Formula & Symmetry & Method & Stabilisation energy of spiral magnetic order with respect to the lowest-energy collinear order [meV per magnetic atom] & Spin-spiral rotation angle per unit length [° per nm] & Deviation from collinearity of the nearest mutually rotated spins in the spin spiral [°] & Relative reduction in the energy cost of a spin twist due to competing magnetic couplings [%] \\
\hline
Re2TcO6 & P-31m & r²SCAN+U & 0.0 & 0 & 0.00 & 100 \\